Cu(BF4)F [P-1] was studied in r²SCAN+U+rVV10, where its shear modulus μ equals 10 GPa and its E-modulus equals 27 GPa.

LiMg4Cd2Ga [I4/mcm] was studied in r2SCAN meta-GGA, where its shear modulus μ equals 19.4 GPa and its E-modulus equals 51 GPa.

Within r²SCAN+rVV10, La4GeI5 [C2/m] is found to have a shear modulus μ of 14 GPa and an E-modulus of 37 GPa.

ScZrN2 [P4/mmm] was studied in DFT (PBEsol), where its shear modulus μ equals 174 GPa and its E-modulus equals 421 GPa.

Within r2SCAN meta-GGA, Na4Ga3Si3O12Br [P-43n] is found to have a shear modulus μ of 25 GPa and an E-modulus of 65 GPa.

Within r²SCAN+D4, Ac2HPO2 [Imm2] is found to have a shear modulus μ of 28 GPa and an E-modulus of 74 GPa.

NaLi2Al3(N3)3N3 [Pmn21] was studied in r²SCAN+rVV10, where its shear modulus μ equals 38 GPa and its E-modulus equals 96 GPa.

In4S3 [C2/m] was studied in r2SCAN meta-GGA, where its shear modulus μ equals 8 GPa and its E-modulus equals 19 GPa.

NaCl-type MgPo was studied in r2SCAN meta-GGA, where its shear modulus μ equals 29 GPa and its E-modulus equals 70 GPa.

Within r2SCAN meta-GGA, WON [P2_1/c] is found to have a shear modulus μ of 120 GPa and an E-modulus of 310 GPa.

Within r2SCAN meta-GGA, Gd2ZrO5 [Cmcm] is found to have a shear modulus μ of 44 GPa and an E-modulus of 120 GPa.

Within r2SCAN meta-GGA, Ba2YGaO5 [P2_1/c] is found to have a shear modulus μ of 45 GPa and an E-modulus of 115 GPa.

Within r²SCAN+rVV10, SrCuAsF [P4/nmm] is found to have a shear modulus μ of 36 GPa and an E-modulus of 92 GPa.

MgAl2GeAs4 [I-4] was studied in r2SCAN meta-GGA, where its shear modulus μ equals 37 GPa and its E-modulus equals 93 GPa.

Within r2SCAN meta-GGA, AcAl2N3 [Cmc2_1] is found to have a shear modulus μ of 77 GPa and an E-modulus of 197 GPa.

Within r²SCAN+rVV10, AlSb [Pbam] is found to have a shear modulus μ of 27 GPa and an E-modulus of 69 GPa. As measured, AlSb (F-43m) has a Young's modulus of 83 GPa (polycrystal, 298 K). As measured, AlSb (zincblende, F-43m) has a shear modulus of 31.1 GPa (isotropic polycrystal average).

Ga2VO4 [Imma] was studied in r2SCAN meta-GGA, where its shear modulus μ equals 80 GPa and its E-modulus equals 212 GPa.

Cu4CdZnP16 [P-1] was studied in r²SCAN+rVV10, where its shear modulus μ equals 45 GPa and its E-modulus equals 115 GPa.

Within r²SCAN+rVV10, Tl2PdAs4Se6S2 [Cm] is found to have a shear modulus μ of 9 GPa and an E-modulus of 23 GPa.

Within r2SCAN meta-GGA, Al4C2SeS [I-4] is found to have a shear modulus μ of 71 GPa and an E-modulus of 177 GPa.

CuHg2AlS4 [I-4] was studied in r2SCAN meta-GGA, where its shear modulus μ equals 24 GPa and its E-modulus equals 64 GPa.

BaGe2P2 [R-3m] was studied in r2SCAN meta-GGA, where its shear modulus μ equals 39 GPa and its E-modulus equals 92 GPa.

Pd2PtCd2In [Pmc2_1] was studied in r2SCAN meta-GGA, where its shear modulus μ equals 24 GPa and its E-modulus equals 68 GPa.

Within r2SCAN meta-GGA, BP7O10N6 [P1] is found to have a shear modulus μ of 59 GPa and an E-modulus of 134 GPa.

Ta2WTc [Fm-3m] was studied in r2SCAN meta-GGA, where its shear modulus μ equals 116 GPa and its E-modulus equals 304 GPa.

Within r²SCAN+rVV10, AuSi2P3 [Cc] is found to have a shear modulus μ of 54 GPa and an E-modulus of 138 GPa.

Mg2Hg2Te3I2 [P-3m1] was studied in r²SCAN+rVV10, where its shear modulus μ equals 6 GPa and its E-modulus equals 17 GPa.

CsAsO3 [P2_1/c] was studied in r2SCAN meta-GGA, where its shear modulus μ equals 10 GPa and its E-modulus equals 26 GPa.

Within r²SCAN+rVV10, CeNI [P4/nmm] is found to have a shear modulus μ of 27 GPa and an E-modulus of 66 GPa.

Within r²SCAN+rVV10, ZnInNS [R3m] is found to have a shear modulus μ of 42 GPa and an E-modulus of 112 GPa.

Au6Sn7Si3P12 [Cmm2] was studied in r²SCAN+rVV10, where its shear modulus μ equals 37 GPa and its E-modulus equals 96 GPa.

Within r2SCAN meta-GGA, Ti6NbCN6 [R3m] is found to have a shear modulus μ of 199 GPa and an E-modulus of 487 GPa.